- α-ZrNBr: r2SCAN+rVV10 Zr 4d orbital occupancy per atom 2.0, DOS-weighted average of E − E_VBM over occupied Zr 4d states -3.11 eV, N 2p orbital occupancy per atom 4.1, DOS-weighted average of E − E_VBM over occupied N 2p states -2.55 eV, Br 4p orbital occupancy per atom 5.4, DOS-weighted average of E − E_VBM over occupied Br 4p states -2.24 eV
- LaRhCuGaSn in P4/nmm: r2SCAN Sn-site V_zz -9.18 ×10²¹ V/m², (V_xx − V_yy)/V_zz at the Sn site 0.00